Relaxed structures from a DFT study of a C vacancy near the interface of nitrided SiO2 on the polar faces of 4H-SiC

They can include metastable forms and reference structures, such as a clean host or a free molecule. Learned potentials proposed many of the starting structures, and made any amorphous part.

A periodic cell (C82H3N13O62Si122, charge +3, net moment 1 μB), relaxed in r2SCAN:
282
Lattice="11.0972 0 0 -0.4268 11.089 0 -0.4669 -0.38 26.8402" pbc="T T T"
C 7.983 0.701 0.538
C 2.024 2.062 0.71
C 6.339 6.514 0.745
C 3.279 7.287 0.676
C 0.207 7.948 0.67
C 10.125 2.945 0.797
N 5.003 1.378 0.922
C 1.218 5.057 0.858
N 8.372 8.781 0.896
N 5.403 9.57 0.862
N 2.448 10.253 0.941
N 10.539 10.973 0.898
N 7.094 3.608 0.978
N 4.2 4.286 0.989
N 9.247 5.824 1.013
Si 5.022 7.859 1.249
Si 7.098 10.014 1.233
Si 1.575 0.329 1.342
Si 9.722 1.136 1.289
Si 6.679 1.893 1.33
Si 3.753 2.584 1.346
Si 1.992 8.558 1.315
Si 10.05 9.292 1.278
Si 4.135 10.759 1.343
Si 0.765 3.331 1.409
Si 8.773 4.137 1.398
Si 5.844 4.778 1.409
Si 2.943 5.52 1.413
Si -0.151 6.25 1.444
Si 8.049 7.077 1.371
C 1.575 0.379 3.244
C 9.681 1.134 3.208
C 6.707 1.854 3.237
C 4.991 7.774 3.184
C 1.991 8.498 3.221
C 10.125 9.239 3.204
C 7.127 10.027 3.179
C 4.14 10.733 3.242
C 3.712 2.591 3.256
C 0.745 3.335 3.287
C 8.832 4.087 3.316
C 5.856 4.825 3.325
C 2.883 5.564 3.29
C -0.117 6.288 3.308
C 7.981 7.059 3.293
Si 7.56 5.33 3.808
Si 6.687 8.306 3.836
Si 3.706 9.009 3.848
Si 8.835 10.487 3.829
Si 6.271 0.135 3.863
Si 3.284 0.867 3.878
Si 0.299 1.604 3.87
Si 8.401 2.338 3.869
Si 5.421 3.074 3.881
Si 2.453 3.828 3.898
Si 10.561 4.565 3.901
Si 4.575 6.074 3.884
Si 1.594 6.791 3.893
Si 9.704 7.542 3.884
Si 0.723 9.741 3.86
C 8.832 10.479 5.746
C 6.272 0.131 5.773
C 3.291 0.873 5.78
C 0.297 1.607 5.771
C 8.396 2.353 5.77
C 5.442 3.091 5.779
C 2.445 3.836 5.79
C 10.54 4.581 5.788
C 4.594 6.07 5.78
C 1.591 6.792 5.79
C 9.687 7.524 5.779
C 6.685 8.269 5.754
C 3.709 9.002 5.765
C 0.725 9.733 5.766
Si 1.581 0.369 6.393
Si 9.701 1.101 6.392
Si 6.701 1.843 6.421
Si 3.71 2.592 6.411
Si 0.741 3.323 6.405
Si 8.906 4.007 6.428
Si 2.863 5.559 6.415
Si -0.116 6.307 6.414
Si 8.001 7.157 6.442
Si 4.982 7.794 6.422
Si 2.007 8.516 6.418
Si 10.121 9.272 6.409
Si 7.13 10.01 6.405
Si 4.136 10.726 6.408
Si 5.744 4.79 6.451
C 1.582 0.365 8.276
C 9.686 1.104 8.267
C 6.703 1.859 8.303
C 3.732 2.604 8.286
C 0.733 3.339 8.282
C 8.811 4.102 8.265
C 5.862 4.825 8.298
C 2.879 5.564 8.289
C -0.132 6.31 8.283
C 7.975 7.028 8.294
C 4.99 7.779 8.306
C 2.004 8.512 8.316
C 10.117 9.259 8.299
C 7.124 9.992 8.294
C 4.137 10.727 8.305
Si -0.115 -0.106 8.938
Si 7.984 0.626 8.938
Si 4.993 1.36 8.943
Si 2.031 2.076 8.891
Si 10.102 2.828 8.864
Si 7.126 3.58 8.942
Si 1.165 5.097 8.894
Si 9.279 5.809 8.938
Si 6.261 6.556 8.95
Si 8.415 8.787 8.941
Si 4.129 4.322 8.952
Si 3.284 7.283 8.961
Si 0.295 8.025 8.956
Si 5.415 9.498 8.95
Si 2.429 10.235 8.957
C 10.079 2.842 10.709
C -0.112 -0.095 10.838
C 7.985 0.634 10.829
C 4.99 1.368 10.833
C 2.043 2.07 10.752
C 7.137 3.6 10.825
C 1.164 5.11 10.75
C 9.269 5.803 10.829
C 6.273 6.547 10.834
C 8.411 8.778 10.827
C 5.411 9.486 10.845
C 4.149 4.332 10.852
C 3.278 7.273 10.862
C 0.277 8.019 10.858
C 2.421 10.232 10.865
Si 0.724 3.345 11.158
Si 9.704 1.147 11.446
Si 8.86 4.07 11.449
Si 7.986 7.051 11.448
Si 1.585 0.397 11.519
Si 6.695 1.876 11.454
Si 3.702 2.603 11.475
Si 5.863 4.826 11.491
Si 2.841 5.546 11.502
Si -0.123 6.282 11.502
Si 4.981 7.756 11.506
Si 1.979 8.5 11.499
Si 10.116 9.284 11.487
Si 7.113 10.002 11.467
Si 4.134 10.73 11.476
C 0.74 3.317 12.881
C 9.726 1.17 13.338
C 6.686 1.886 13.314
C 8 7.059 13.303
C 7.11 10.008 13.346
C 3.693 2.614 13.374
C 8.906 4.047 13.358
C 5.909 4.832 13.395
C 2.828 5.501 13.431
C -0.124 6.247 13.445
C 4.971 7.722 13.419
C 1.969 8.482 13.373
C 10.113 9.313 13.387
C 4.139 10.714 13.358
C 1.594 0.414 13.496
Si 0.352 1.839 13.919
Si 8.403 2.361 13.948
Si 2.208 3.739 13.912
Si -0.376 4.387 13.929
Si 7.663 5.336 13.943
Si 3.679 8.988 13.948
Si 6.253 0.165 13.973
Si 3.332 0.892 14.03
Si 5.422 3.134 14.018
Si 9.673 7.59 13.979
Si 6.697 8.266 13.992
Si 8.8 10.556 13.965
Si 4.55 5.966 14.079
Si 1.564 6.739 14.11
Si 0.715 9.743 14.096
C 0.729 3.301 15.208
O 7.961 5.455 15.545
H 6.709 8.257 15.47
O 3.641 0.976 15.642
O 8.393 2.192 15.577
O 3.485 8.95 15.562
O 8.553 10.745 15.59
N 6.303 0.418 15.702
O 4.549 5.678 15.704
N 9.5 7.784 15.678
N 5.378 3.111 15.763
N 0.737 9.427 15.826
N 1.641 6.8 15.87
Si 7.926 0.758 16.227
Si 5.059 1.472 16.324
H 0.711 3.277 16.296
Si 2.139 8.443 16.325
Si 8.992 6.323 16.453
O 10.371 5.448 16.68
Si -0.627 8.784 16.723
Si 5.016 4.504 16.763
Si 0.617 6.254 17.198
O 6.137 5.186 17.714
O 0.034 7.685 17.725
O 7.913 0.874 17.796
O 3.915 3.935 17.841
O 8.234 6.775 17.768
O 2.602 8.419 17.841
O 9.756 9.702 17.836
O 4.91 1.528 17.93
Si 6.882 6.358 18.548
O 1.167 5.652 18.611
O 5.966 7.684 18.695
O 0.289 0.65 18.836
Si 3.996 2.6 18.782
O 2.519 1.992 18.984
Si 10.014 10.476 19.236
Si 7.622 0.387 19.31
O 6.027 10.346 19.342
Si 2.477 8.855 19.385
O 2.082 10.421 19.377
Si 1.728 0.739 19.586
O 9.007 -0.242 19.808
Si 5.543 8.839 19.758
O 7.444 5.809 19.948
Si 0.692 6.369 20.038
O 3.954 8.77 20.015
O 10.153 6.213 20.121
O 1.436 7.83 20.1
O 7.416 1.74 20.161
O 4.638 2.832 20.232
O -0.372 9.797 20.563
Si 8.816 5.523 20.764
O 8.937 3.898 20.886
O 1.424 0.851 21.187
O 6.242 8.44 21.153
Si 7.93 2.715 21.363
O 1.211 5.636 21.392
Si 5.138 2.624 21.753
Si 0.214 10.657 21.834
O 6.559 3.383 21.936
O 5.425 1.072 22.153
O 8.583 6.155 22.226
O 7.58 10.439 22.172
O 8.67 1.841 22.518
Si 6.601 9.208 22.511
O 10.53 0.022 22.784
O 3.993 3.126 22.766
O 1.264 9.885 22.805
Si 8.979 0.326 22.998
Si 1.312 5.776 22.99
O 5.295 9.801 23.254
O 2.378 6.909 23.439
Si 5.267 0.232 23.523
Si 7.729 6.626 23.488
O 7.335 8.178 23.475
O 1.831 4.371 23.573
O 6.395 5.718 23.666
O -0.08 6.139 23.727
O 3.712 0.222 23.887
Si 3.191 3.663 24.043
Si 2.032 10.347 24.157
O 8.637 0.02 24.578
O 6.13 0.864 24.775
O 4.201 4.68 24.806
Si 5.301 5.857 24.828
O 8.634 6.535 24.814
O 4.595 7.319 24.767
Si 2.994 7.523 24.786
O 2.562 9.051 24.952
O 1.502 0.121 25.136
O 2.657 2.538 25.088
Si 10.129 6.058 25.066
O -0.059 2.158 25.214
O 8.255 2.382 25.36
Si 7.595 0.871 25.481
O 9.989 4.481 25.473
Si 1.425 1.649 25.658
Si 9.729 2.92 25.796
O 2.502 6.693 26.119
O -0.287 7.148 26.114
O 6.151 5.83 26.214
H 0.796 4.684 26.607

A periodic cell (C82H3N13O62Si122, charge +4), relaxed in r2SCAN:
282
Lattice="11.0972 0 0 -0.4268 11.089 0 -0.4669 -0.38 26.8402" pbc="T T T"
C 7.981 0.705 0.535
C 2.021 2.063 0.708
C 6.331 6.513 0.739
C 3.271 7.276 0.656
C 0.214 7.938 0.654
C 10.122 2.947 0.793
N 5.001 1.381 0.92
C 1.213 5.054 0.854
N 8.374 8.784 0.896
N 5.401 9.575 0.86
N 2.448 10.259 0.94
N 10.538 10.974 0.897
N 7.09 3.61 0.976
N 4.196 4.285 0.987
N 9.242 5.827 1.01
Si 5.022 7.872 1.249
Si 7.098 10.022 1.227
Si 1.573 0.337 1.338
Si 9.717 1.141 1.283
Si 6.677 1.895 1.326
Si 3.749 2.583 1.343
Si 1.992 8.576 1.317
Si 10.048 9.3 1.275
Si 4.135 10.768 1.341
Si 0.761 3.328 1.406
Si 8.769 4.137 1.393
Si 5.839 4.776 1.407
Si 2.937 5.509 1.412
Si -0.155 6.243 1.442
Si 8.048 7.081 1.371
C 1.575 0.38 3.242
C 9.681 1.134 3.204
C 6.706 1.855 3.234
C 4.987 7.774 3.178
C 1.994 8.497 3.214
C 10.127 9.237 3.201
C 7.126 10.028 3.174
C 4.139 10.736 3.24
C 3.71 2.592 3.254
C 0.743 3.335 3.285
C 8.83 4.088 3.313
C 5.854 4.826 3.322
C 2.881 5.564 3.287
C -0.119 6.288 3.304
C 7.977 7.06 3.291
Si 7.557 5.329 3.804
Si 6.686 8.309 3.834
Si 3.707 9.015 3.849
Si 8.833 10.49 3.824
Si 6.27 0.139 3.861
Si 3.283 0.87 3.877
Si 0.297 1.606 3.868
Si 8.399 2.34 3.866
Si 5.42 3.074 3.879
Si 2.45 3.827 3.896
Si 10.558 4.564 3.898
Si 4.572 6.073 3.882
Si 1.593 6.789 3.889
Si 9.702 7.54 3.882
Si 0.722 9.746 3.858
C 8.831 10.479 5.742
C 6.272 0.132 5.771
C 3.29 0.873 5.78
C 0.297 1.607 5.769
C 8.396 2.353 5.767
C 5.441 3.091 5.777
C 2.443 3.837 5.788
C 10.539 4.581 5.785
C 4.592 6.071 5.777
C 1.59 6.792 5.787
C 9.686 7.523 5.776
C 6.683 8.269 5.751
C 3.708 9.003 5.763
C 0.724 9.732 5.764
Si 1.581 0.37 6.39
Si 9.699 1.101 6.388
Si 6.7 1.844 6.419
Si 3.709 2.594 6.409
Si 0.74 3.323 6.402
Si 8.904 4.007 6.425
Si 5.743 4.79 6.449
Si 2.862 5.559 6.412
Si -0.117 6.307 6.411
Si 7.998 7.154 6.438
Si 4.981 7.794 6.42
Si 2.007 8.515 6.416
Si 10.119 9.27 6.406
Si 7.129 10.009 6.402
Si 4.136 10.727 6.407
C 1.581 0.364 8.276
C 9.685 1.103 8.265
C 6.703 1.859 8.301
C 3.731 2.604 8.286
C 0.732 3.339 8.28
C 8.81 4.102 8.262
C 5.861 4.825 8.296
C 2.878 5.563 8.287
C -0.133 6.309 8.28
C 7.974 7.027 8.292
C 4.989 7.779 8.304
C 2.004 8.512 8.315
C 10.117 9.258 8.296
C 7.124 9.992 8.292
C 4.137 10.726 8.304
Si -0.116 -0.107 8.936
Si 7.983 0.625 8.936
Si 4.993 1.36 8.942
Si 2.031 2.077 8.89
Si 10.101 2.828 8.861
Si 7.126 3.579 8.939
Si 1.165 5.097 8.891
Si 9.278 5.808 8.934
Si 6.261 6.554 8.947
Si 8.414 8.785 8.938
Si 5.415 9.497 8.949
Si 4.13 4.323 8.95
Si 3.284 7.282 8.959
Si 0.295 8.023 8.954
Si 2.429 10.234 8.957
C 10.078 2.841 10.707
C 1.163 5.11 10.748
C -0.112 -0.096 10.838
C 7.984 0.633 10.828
C 4.989 1.367 10.832
C 2.044 2.068 10.754
C 7.136 3.6 10.824
C 9.269 5.803 10.826
C 6.273 6.546 10.833
C 8.411 8.777 10.825
C 5.41 9.485 10.844
C 4.149 4.332 10.851
C 3.279 7.271 10.861
C 0.276 8.018 10.856
C 2.42 10.231 10.864
Si 0.718 3.348 11.157
Si 9.702 1.147 11.447
Si 8.858 4.071 11.448
Si 7.985 7.052 11.448
Si 1.583 0.396 11.522
Si 6.694 1.877 11.454
Si 3.701 2.604 11.477
Si 5.861 4.826 11.492
Si 2.839 5.545 11.503
Si -0.125 6.282 11.501
Si 4.979 7.756 11.508
Si 1.977 8.499 11.499
Si 10.115 9.284 11.488
Si 7.112 10.003 11.468
Si 4.133 10.731 11.477
C 0.747 3.308 12.88
C 9.728 1.167 13.337
C 6.688 1.884 13.313
C 8.002 7.056 13.302
C 7.111 10.005 13.346
C 3.697 2.613 13.374
C 8.91 4.043 13.356
C 5.912 4.83 13.394
C 2.83 5.497 13.431
C -0.121 6.241 13.444
C 4.973 7.719 13.419
C 1.971 8.478 13.372
C 10.114 9.31 13.386
C 4.141 10.712 13.358
C 1.596 0.409 13.496
Si 0.351 1.837 13.923
Si 2.207 3.738 13.918
Si -0.377 4.386 13.936
Si 7.664 5.336 13.946
Si 6.253 0.166 13.979
Si 3.332 0.892 14.037
Si 8.402 2.36 13.953
Si 5.422 3.134 14.027
Si 9.672 7.591 13.984
Si 6.698 8.266 13.998
Si 3.679 8.987 13.952
Si 8.799 10.555 13.97
Si 4.549 5.966 14.086
Si 1.563 6.739 14.116
Si 0.713 9.741 14.102
C 0.727 3.301 15.208
O 7.964 5.45 15.545
H 6.71 8.256 15.475
O 3.643 0.976 15.645
O 8.397 2.19 15.579
O 3.485 8.949 15.564
O 8.553 10.743 15.592
N 6.305 0.419 15.705
O 4.549 5.675 15.706
N 9.5 7.781 15.68
N 5.381 3.11 15.767
N 0.737 9.421 15.828
N 1.643 6.799 15.871
Si 7.928 0.757 16.235
Si 5.06 1.472 16.332
H 0.708 3.276 16.296
Si 2.143 8.442 16.334
Si 8.994 6.318 16.458
O 10.375 5.445 16.673
Si -0.629 8.782 16.729
Si 5.018 4.504 16.773
Si 0.619 6.248 17.202
O 6.14 5.187 17.718
O 0.035 7.681 17.724
O 7.913 0.874 17.802
O 3.914 3.933 17.842
O 8.236 6.771 17.77
O 2.605 8.416 17.846
O 9.755 9.7 17.837
O 4.911 1.528 17.936
O 1.169 5.647 18.611
Si 6.883 6.359 18.556
O 5.968 7.685 18.698
O 0.291 0.645 18.836
Si 3.994 2.6 18.788
O 2.519 1.99 18.986
Si 10.015 10.474 19.24
Si 7.622 0.387 19.318
O 6.027 10.346 19.346
Si 2.48 8.853 19.392
O 2.084 10.418 19.379
Si 1.729 0.736 19.589
O 9.007 -0.244 19.811
Si 5.544 8.839 19.762
O 7.448 5.813 19.955
Si 0.696 6.365 20.04
O 3.957 8.767 20.021
O 10.158 6.211 20.124
O 1.438 7.826 20.102
O 7.418 1.741 20.168
O 4.639 2.837 20.236
O -0.371 9.792 20.564
Si 8.82 5.523 20.768
O 8.94 3.9 20.893
O 1.424 0.847 21.189
O 6.245 8.439 21.157
Si 7.934 2.716 21.368
O 1.22 5.627 21.39
Si 5.14 2.624 21.755
Si 0.213 10.653 21.834
O 6.561 3.381 21.943
O 5.419 1.07 22.152
O 8.593 6.159 22.233
O 7.573 10.446 22.176
O 8.676 1.845 22.524
Si 6.599 9.213 22.512
O 10.531 0.016 22.787
O 3.999 3.13 22.772
O 1.264 9.881 22.807
Si 8.982 0.327 22.998
Si 1.321 5.772 22.984
O 5.291 9.799 23.257
O 2.388 6.908 23.433
Si 5.264 0.231 23.522
Si 7.736 6.637 23.489
O 7.335 8.185 23.482
O 1.835 4.374 23.585
O 6.405 5.724 23.672
O -0.067 6.147 23.726
O 3.71 0.22 23.896
Si 3.197 3.663 24.047
Si 2.027 10.348 24.157
O 8.641 0.025 24.581
O 6.128 0.866 24.774
O 4.204 4.683 24.815
Si 5.305 5.857 24.825
O 8.644 6.552 24.819
O 4.595 7.319 24.785
Si 2.997 7.532 24.773
O 2.55 9.049 24.96
O 1.497 0.121 25.14
O 2.661 2.539 25.094
Si 10.134 6.056 25.053
O -0.058 2.164 25.211
O 8.25 2.39 25.36
Si 7.593 0.876 25.473
O 9.99 4.486 25.474
Si 1.425 1.651 25.654
Si 9.727 2.922 25.79
O 2.502 6.691 26.119
O -0.273 7.162 26.109
O 6.154 5.838 26.217
H 0.792 4.676 26.603

A periodic cell (C82H3N13O62Si122, charge -4), relaxed in r2SCAN:
282
Lattice="11.0972 0 0 -0.4268 11.089 0 -0.4669 -0.38 26.8402" pbc="T T T"
C 7.987 0.707 0.552
C 2.029 2.057 0.718
C 3.294 7.289 0.717
C 0.213 7.948 0.707
C 10.133 2.937 0.8
C 6.339 6.524 0.773
N 5.007 1.378 0.921
C 1.212 5.059 0.866
N 8.379 8.801 0.864
N 5.407 9.566 0.866
N 2.452 10.248 0.94
N 10.551 10.973 0.892
N 7.095 3.613 0.961
N 4.188 4.285 0.954
N 9.256 5.827 0.988
Si 9.737 1.138 1.335
Si 5.034 7.853 1.325
Si 10.041 9.29 1.318
Si 7.11 10.004 1.281
Si 1.578 0.32 1.387
Si 6.682 1.919 1.383
Si 3.766 2.596 1.387
Si 0.76 3.336 1.45
Si 2.946 5.507 1.449
Si 8.049 7.072 1.445
Si 1.997 8.549 1.361
Si 4.146 10.76 1.389
Si 8.765 4.151 1.484
Si 5.852 4.783 1.48
Si -0.167 6.247 1.496
C 9.687 1.132 3.218
C 6.714 1.864 3.247
C 4.994 7.772 3.209
C 1.994 8.495 3.242
C 10.129 9.24 3.212
C 7.131 10.038 3.187
C 1.582 0.377 3.26
C 3.713 2.591 3.264
C 0.749 3.331 3.299
C 8.837 4.085 3.302
C 5.852 4.831 3.3
C 2.877 5.563 3.3
C -0.125 6.285 3.324
C 7.982 7.069 3.268
C 4.146 10.734 3.262
Si 6.287 0.152 3.898
Si 3.293 0.875 3.91
Si 0.299 1.607 3.899
Si 8.414 2.373 3.921
Si 5.434 3.114 3.93
Si 2.456 3.829 3.93
Si 4.595 6.047 3.937
Si 1.582 6.777 3.929
Si 9.668 7.532 3.935
Si 6.716 8.289 3.891
Si 3.719 9 3.886
Si 0.717 9.734 3.891
Si 8.839 10.486 3.861
Si 10.527 4.555 3.957
Si 7.557 5.34 4.168
C 6.281 0.146 5.795
C 3.288 0.873 5.798
C 0.303 1.603 5.785
C 8.424 2.342 5.787
C 5.429 3.094 5.79
C 2.451 3.827 5.808
C 10.556 4.555 5.81
C 4.57 6.058 5.796
C 1.579 6.785 5.814
C 9.684 7.537 5.793
C 6.695 8.296 5.764
C 3.71 9.004 5.787
C 0.724 9.737 5.784
C 8.842 10.475 5.761
Si 7.898 6.72 6.345
Si 1.582 0.368 6.392
Si 9.674 1.127 6.38
Si 6.719 1.896 6.393
Si 3.76 2.62 6.4
Si 0.717 3.348 6.398
Si 8.615 4.3 6.361
Si 6.156 4.921 6.365
Si 2.903 5.561 6.403
Si -0.167 6.291 6.39
Si 5.025 7.757 6.392
Si 2.005 8.505 6.411
Si 10.094 9.223 6.397
Si 7.131 9.971 6.389
Si 4.149 10.731 6.402
C 1.585 0.364 8.287
C 9.692 1.104 8.279
C 6.71 1.87 8.311
C 3.734 2.603 8.297
C 0.737 3.334 8.3
C 8.833 4.083 8.326
C 2.876 5.56 8.302
C -0.14 6.305 8.292
C 4.999 7.773 8.313
C 2.006 8.508 8.327
C 10.118 9.259 8.311
C 7.13 9.996 8.307
C 4.143 10.727 8.318
C 5.843 4.82 8.361
C 7.984 7.05 8.367
Si 10.078 2.852 8.848
Si -0.123 -0.109 8.914
Si 7.985 0.633 8.913
Si 5.007 1.375 8.921
Si 2.037 2.085 8.872
Si 7.136 3.614 8.916
Si 4.166 4.334 8.924
Si 1.159 5.097 8.873
Si 9.246 5.801 8.91
Si 6.291 6.532 8.922
Si 3.299 7.274 8.936
Si 0.283 8.014 8.931
Si 8.406 8.748 8.917
Si 5.429 9.487 8.927
Si 2.433 10.233 8.937
C 10.094 2.828 10.729
C -0.107 -0.098 10.845
C 7.989 0.637 10.839
C 4.994 1.367 10.843
C 2.046 2.067 10.755
C 1.163 5.106 10.759
C 7.137 3.595 10.853
C 4.136 4.326 10.874
C 9.275 5.803 10.857
C 6.271 6.55 10.863
C 3.28 7.271 10.872
C 0.28 8.019 10.87
C 8.418 8.792 10.852
C 5.417 9.486 10.855
C 2.426 10.228 10.873
Si 0.731 3.333 11.145
Si 9.711 1.145 11.425
Si 6.704 1.879 11.433
Si 8.866 4.064 11.42
Si 7.991 7.051 11.421
Si 7.126 10.003 11.445
Si 1.59 0.395 11.482
Si 3.704 2.603 11.452
Si 5.862 4.824 11.462
Si 2.843 5.538 11.477
Si -0.126 6.275 11.473
Si 4.99 7.75 11.483
Si 1.984 8.493 11.478
Si 10.115 9.283 11.465
Si 4.144 10.728 11.45
C 0.741 3.33 12.882
C 9.726 1.169 13.349
C 6.685 1.881 13.326
C 7.999 7.06 13.316
C 3.69 2.609 13.388
C 8.904 4.051 13.373
C 5.903 4.833 13.412
C 2.826 5.507 13.447
C 4.967 7.727 13.433
C 1.968 8.489 13.391
C 10.116 9.312 13.403
C 7.109 10.011 13.356
C 4.135 10.713 13.365
C 1.592 0.418 13.508
C -0.126 6.255 13.462
Si 6.255 0.158 13.943
Si 0.358 1.841 13.9
Si 8.409 2.361 13.925
Si 2.217 3.739 13.894
Si -0.374 4.384 13.896
Si 7.663 5.331 13.922
Si 3.687 8.985 13.934
Si 8.805 10.553 13.943
Si 3.333 0.889 14.008
Si 5.424 3.128 13.983
Si 9.678 7.582 13.952
Si 6.7 8.265 13.973
Si 4.554 5.968 14.053
Si 1.567 6.733 14.081
Si 0.716 9.75 14.068
C 0.737 3.304 15.205
H 6.715 8.26 15.46
O 8.387 2.193 15.58
O 7.947 5.453 15.558
O 3.491 8.95 15.572
O 8.556 10.734 15.598
N 6.298 0.404 15.708
O 3.634 0.966 15.652
O 4.552 5.691 15.718
N 9.515 7.774 15.685
N 5.375 3.102 15.767
N 0.736 9.442 15.842
N 1.629 6.805 15.887
Si 7.922 0.753 16.186
Si 5.057 1.463 16.291
H 0.719 3.28 16.296
Si 2.131 8.449 16.292
Si 8.984 6.324 16.432
Si 5.01 4.495 16.725
Si -0.62 8.778 16.702
O 10.349 5.451 16.752
Si 0.607 6.272 17.189
O 6.115 5.165 17.735
O 7.923 0.868 17.776
O 3.916 3.937 17.845
O 8.22 6.778 17.764
O 0.026 7.698 17.755
O 2.584 8.451 17.834
O 9.748 9.685 17.844
O 4.903 1.513 17.921
Si 6.873 6.348 18.521
O 1.159 5.671 18.627
O 5.952 7.676 18.699
O 0.288 0.648 18.818
Si 4 2.591 18.751
O 2.512 1.999 18.979
Si 10.008 10.474 19.218
Si 7.624 0.394 19.274
O 6.036 10.341 19.334
Si 2.467 8.865 19.368
O 2.086 10.438 19.416
Si 1.718 0.751 19.579
Si 5.539 8.838 19.749
O 9.009 -0.218 19.801
O 7.427 5.816 19.941
Si 0.673 6.39 20.036
O 3.949 8.781 20.002
O 7.404 1.746 20.131
O 10.128 6.23 20.123
O 1.432 7.85 20.11
O 4.625 2.804 20.22
O -0.379 9.82 20.562
Si 8.794 5.531 20.762
O 8.917 3.899 20.866
O 6.229 8.446 21.148
O 1.383 0.892 21.171
Si 7.908 2.712 21.344
O 1.169 5.665 21.4
Si 5.118 2.616 21.747
Si 0.197 10.687 21.838
O 6.538 3.393 21.898
O 5.449 1.077 22.151
O 8.558 6.148 22.222
O 7.594 10.421 22.153
O 8.642 1.83 22.484
Si 6.603 9.205 22.515
O 3.964 3.114 22.739
O 10.505 0.043 22.773
O 1.265 9.925 22.781
Si 8.949 0.326 23.022
Si 1.266 5.79 23.015
O 5.303 9.817 23.239
O 2.302 6.944 23.444
Si 5.286 0.249 23.544
O 1.829 4.378 23.526
Si 7.725 6.603 23.517
O 7.334 8.159 23.453
O 6.397 5.695 23.664
O -0.13 6.114 23.736
O 3.717 0.241 23.834
Si 3.171 3.658 24.042
Si 2.038 10.375 24.155
O 8.591 -0.008 24.568
O 4.576 7.311 24.587
O 4.199 4.678 24.747
O 6.147 0.876 24.767
Si 5.287 5.869 24.83
O 8.636 6.537 24.817
Si 2.99 7.53 24.788
O 2.594 9.075 24.895
O 2.632 2.521 25.041
O 1.498 0.142 25.097
Si 10.12 6.038 25.136
O -0.055 2.158 25.192
O 8.284 2.348 25.321
O 9.968 4.448 25.427
Si 7.6 0.862 25.559
Si 1.411 1.653 25.71
Si 9.734 2.898 25.851
O 2.564 6.716 26.113
O -0.278 7.145 26.115
O 6.098 5.913 26.198
H 0.792 4.679 26.616
